DFT results

cubic Co₂CuS₄ (Fd3̄m); WC (remark: doubtful: it includes the strain energy of another functional's geometry); formation energy per atom -0.5 eV per atom